Computed values

A Si substitutional on Ge (Si_{Ge}) in Zr5TaGe4 [P4/m] (1 out of 12) was studied in DFT-r2SCAN, where its density of states within about 0.4 eV of the Fermi level equals 0.596 states/eV per atom.
Within DFT-PBEsol, Ru3Rh5 [Pmm2] is found to have a density of states within about 0.4 eV of the Fermi level of 1.196 states/eV per atom.
Within DFT-r2SCAN, a neutral Zr vacancy in LaZrAs [P4/nmm] (24-atom cell) is found to have a density of states within about 0.4 eV of the Fermi level of 0.923 states/eV per atom.
Ag substituting for Cu (site 4 of 4) in Mo3Cu4Al4 [Cm] (1 in 12) was studied in HSE12s+SOC, where its density of states within about 0.4 eV of the Fermi level equals 0.356 states/eV per atom.
Within optPBE-vdW, a Rh substitutional on Ge (Rh_{Ge}) in A15 V3Ge [Pm-3n] (1 out of 8) is found to have a density of states within about 0.4 eV of the Fermi level of 1.157 states/eV per atom.
Within WC, a W substitutional on Al (W_{Al}) (site 2 of 2) in D022 vanadium trialuminide [I4/mmm] (W doping level: 16.7%) is found to have a density of states within about 0.4 eV of the Fermi level of 0.684 states/eV per atom.
ScTi2Ru3 [P4/mmm] was studied in r2SCAN+SOC, where its density of states within about 0.4 eV of the Fermi level equals 0.370 states/eV per atom.
A Zn substitutional on Co (Zn_{Co}) (site 4 of 4) in Co2AgCu2 [P3m1] (Zn doping level: 25%) was studied in DFT-r2SCAN, where its density of states within about 0.4 eV of the Fermi level equals 0.495 states/eV per atom, its spin polarisation near the Fermi level equals -44.05 %, its net spin moment of the cell equals 5.362 μB and its largest spin moment on one atom equals 1.886 μB.
Within DFT-r2SCAN, FeCo2Ni2 [I4mm] is found to have a density of states within about 0.4 eV of the Fermi level of 0.850 states/eV per atom, a spin polarisation near the Fermi level of -66.55 % and a largest spin moment on one atom of 2.921 μB.
RuCu3Al8 [Pm-3m] was studied in rev-vdW-DF2, where its density of states within about 0.4 eV of the Fermi level equals 0.417 states/eV per atom.
Within DFT (LDA), Mn2Fe2Co3Ni9 [Pmm2] is found to have a density of states within about 0.4 eV of the Fermi level of 1.208 states/eV per atom, a spin polarisation near the Fermi level of -10.49 % and a largest spin moment on one atom of 2.805 μB.
Within DFT-HSE06, neutral antisite Au on the Nb sublattice (Au_{Nb}) in NbAu2 [I4/mmm] (27-atom simulation cell) is found to have a density of states within about 0.4 eV of the Fermi level of 0.539 states/eV per atom.
Neutral antisite In on the Mg sublattice (In_{Mg}) in Mg2In3 [R-3m] (35-atom simulation cell) was studied in DFT (LDA), where its density of states within about 0.4 eV of the Fermi level equals 0.386 states/eV per atom.
Within OFR2, cubic ZrPt3 is found to have a density of states within about 0.4 eV of the Fermi level of 0.314 states/eV per atom.
Ir substituting for Ru (next to 4 Al, 6 Ru and 4 Ta) in TaRu5Al4 [P4/mmm] (1 in 20) was studied in DFT-HSE06, where its density of states within about 0.4 eV of the Fermi level equals 0.349 states/eV per atom.
A Zr substitutional on Y (Zr_{Y}) in Ba2YPdO6 [Fm-3m] (1 out of 4) was studied in DFT-r2SCAN, where its density of states within about 0.4 eV of the Fermi level equals 0.653 states/eV per atom.
A Sc substitutional on Nb (Sc_{Nb}) in Nb3Te4 [P63/m] (Sc doping level: 5.56%) was studied in HSE12, where its density of states within about 0.4 eV of the Fermi level equals 0.201 states/eV per atom.
A B substitutional on Sn (B_{Sn}) (site 2 of 3) in Sn3Ge4Si3 [Imm2] (1 out of 9) was studied in DFT-PBEsol, where its density of states within about 0.4 eV of the Fermi level equals 0.144 states/eV per atom.
Neutral interstitial C (C_{i}) in Ba2AgCu [P-1] (32-atom simulation cell) was studied in r2SCAN+SOC, where its density of states within about 0.4 eV of the Fermi level equals 0.691 states/eV per atom.
Within r2SCAN+SOC, Pd3Tl2Se2 [R-3m] is found to have a density of states within about 0.4 eV of the Fermi level of 0.511 states/eV per atom.
Within DFT-HSE06, a neutral C vacancy (V_{C}) (site 1 of 3) in Zr8C4O3 [C2/m] (30-atom simulation cell) is found to have a density of states within about 0.4 eV of the Fermi level of 0.335 states/eV per atom.
Within SOGGA, HfPdNiAl [P63mc] is found to have a density of states within about 0.4 eV of the Fermi level of 0.548 states/eV per atom.
Within DFT-HSE06, C substituting for S (3-fold site) in KMo6S8 [R-3] (1 in 16) is found to have a density of states within about 0.4 eV of the Fermi level of 0.263 states/eV per atom.
A S substitutional on C (S_{C}) in VMoC [Pca21] (1 out of 8) was studied in DFT-r2SCAN, where its density of states within about 0.4 eV of the Fermi level equals 0.595 states/eV per atom.
Within WC, an In substitutional on Si (In_{Si}) in Rh3Si [I4/mcm] (1 out of 8) is found to have a density of states within about 0.4 eV of the Fermi level of 0.909 states/eV per atom.
Ti3TaNb2Ge4 [Amm2] was studied in DFT-PBEsol, where its density of states within about 0.4 eV of the Fermi level equals 0.444 states/eV per atom and its energy of mixing from Ti3Ta3Ge4 and Ti3Nb3Ge4 in the Amm2 structure equals 7.438 meV/atom.
Within r2SCAN+D3(BJ)-ATM, a neutral Ba vacancy (V_{Ba}) in Ba2Pt6GaGe [R-3m] (30-atom simulation cell) is found to have a density of states within about 0.4 eV of the Fermi level of 0.333 states/eV per atom.
Mn (manganese) [P63/mmc] was studied in r2SCAN+rVV10, where its density of states within about 0.4 eV of the Fermi level equals 1.237 states/eV per atom.
Sr2Rh3Sn [R-3m] was studied in SG4, where its density of states within about 0.4 eV of the Fermi level equals 0.682 states/eV per atom.
Ca2AgCu3P4 [P-4m2] was studied in DFT (LDA), where its density of states within about 0.4 eV of the Fermi level equals 0.322 states/eV per atom.
Within r2SCAN+SOC, a neutral Y vacancy (next to 1 Au and 2 Ge) in Y8AuGe5 [I-4] (28-atom cell) is found to have a density of states within about 0.4 eV of the Fermi level of 0.449 states/eV per atom.
Within MS1, a Tl substitutional on Al (Tl_{Al}) in UNi4Al [F-43m] (1 out of 4) is found to have a density of states within about 0.4 eV of the Fermi level of 1.679 states/eV per atom.